First-principles data

Hf2MoPtSi2 (space group Pmn21) was studied in DFT (r2SCAN), where its D(E) averaged from about 0.4 eV below to about 0.4 eV above EF equals 0.510 states/eV per atom.
Within DFT (r2SCAN), a neutral zinc-site vacancy (site 2 of 5) in Mg3Zn5S5Se3 (space group P3m1) (calculated in a cell of 48 atoms) is found to have an average outward relaxation of the first-neighbor shell around the defect of 0.031 Å and a displacement d_max of the most displaced host atom of 0.168 Å.
rhombohedral MoB2 was studied in BEEF-vdW, where its D(E) averaged from about 0.4 eV below to about 0.4 eV above EF equals 0.301 states/eV per atom.
CmAs(001) surface (space group Fm-3m) (8.7 Å thick layer) was studied in DFT (LDA), where its work function equals 3.97 eV.
Within hybrid DFT (HSE06), a zinc atom occupying a gallium lattice site in Mg4Au3Ga (space group P4/mmm) (1/4 substitution) (remark: doubtful: it includes the strain energy of another functional's geometry) is found to have a substitution energy of -0.05 eV.
CaIr2GaSi(100) surface (space group P4/nmm) (4.1 Å thick layer) was studied in DFT (PBEsol), where its surface formation energy equals 1.62 J/m^2.
ZrTiPd14 (space group P4/mmm) was studied in DFT (r2SCAN), where its a equals 5.559 Å and its unit-cell parameter c equals 7.873 Å.
The (001) surface of CdGa2SnO6 (space group C2/c) (11.1 Å film) was studied in hybrid DFT (HSE06), where its computed energy gap equals 2.39 eV.